r2SCAN predicts that substitutional Sb on the Si site (site 1 of 2) in GeSi₃O₈ (C2, #5) (1 in 12) has a total spin magnetic moment of the cell of 1 Bohr magnetons and a largest single-site spin moment (m_max) of 0.203 Bohr magnetons.
r2SCAN predicts that the neutral Na vacancy in NaLi₃H₄ (sodium lithium hydride) (Pm3̄m, #221) (32-atom cell) has a total spin magnetic moment of the cell of 0.966 Bohr magnetons and a largest single-site spin moment (m_max) of 0.059 Bohr magnetons.
PBE predicts that substitutional W on the Ta site in M'-type TaYO₄ (1 in 4) has a total spin magnetic moment of the cell of 1 Bohr magnetons and a largest single-site spin moment (m_max) of 0.866 Bohr magnetons.
rVV10 predicts that the neutral Bi vacancy in matlockite-type BiOBr (24-atom cell) (remark: doubtful) has a total spin magnetic moment of the cell of 0.255 Bohr magnetons and a largest single-site spin moment (m_max) of 0.025 Bohr magnetons.
PBEsol gives the neutral Ga vacancy in GaAlO₃ (gallium aluminum oxide) (R3̄, #148) (40-atom cell) a total spin magnetic moment of the cell of 2.999 Bohr magnetons and a largest single-site spin moment (m_max) of 0.380 Bohr magnetons.
PBE+D3(BJ) predicts that the neutral K vacancy in KAuF₄ (potassium gold fluoride) (I4/mcm, #140) (24-atom cell) has a total spin magnetic moment of the cell of 1 Bohr magnetons and a largest single-site spin moment (m_max) of 0.109 Bohr magnetons.
PBEsol gives Te substituting for I (4-fold site) in CsI3 (Pnma) (1 in 24) a total spin magnetic moment of the cell of 1 Bohr magnetons and a largest single-site spin moment (m_max) of 0.195 Bohr magnetons.
PBEsol predicts that the neutral P vacancy in GaPO₄ (I4̄, #82) (30-atom cell) has a total spin magnetic moment of the cell of 1 Bohr magnetons and a largest single-site spin moment (m_max) of 0.202 Bohr magnetons.